Computed values

We ran r2SCAN+rVV10//rev-vdW-DF2 on the reaction 2 MoOF4(g) + B2H6(g) → Mo(s) + MoO2F2(g) + 2 BF3(g) + 3 H2(g) (remark: this method missed its lab check, putting depositions too far uphill) and found that its reaction energy from total electronic energies is -4.17 eV, its reaction free energy ΔG(T = 200 °C, p_i = 1 bar for each gas) is -6.21 eV, its reaction free energy ΔG(T = 300 °C, p_i = 1 bar for each gas) is -6.57 eV and its reaction free energy ΔG(T = 400 °C, p_i = 1 bar for each gas) is -6.93 eV.

When the reaction Ru(C2H5)Cp(CO)2(g) + 7 O2(g) → Ru(s) + 7 CO2(g) + 2 CO(g) + 5 H2(g) is calculated with optB88-vdW//rev-vdW-DF2 (remark: this method missed its lab check, putting depositions too far uphill), the reaction energy from total electronic energies is -25.97 eV, the reaction free energy ΔG(T = 200 °C, p_i = 1 bar for each gas) is -30.18 eV, the reaction free energy ΔG(T = 300 °C, p_i = 1 bar for each gas) is -30.88 eV and the reaction free energy ΔG(T = 400 °C, p_i = 1 bar for each gas) is -31.60 eV.